First-principles data

r²SCAN+rVV10 on rev-vdW-DF2 geometries predicts that an ordered monolayer of the thiol C12H10S (R-SH → RS* + ½ H2, R = biphenyl-4-yl) on Cu(100) (clean surface) (3.94 molecules/nm², 2 per cell) (remark: this kind of calculation missed its lab check; without the metal adatoms that real thiolates bind; such changes were mostly too negative) has a change in work function after coating (Δφ) of -1.37 eV.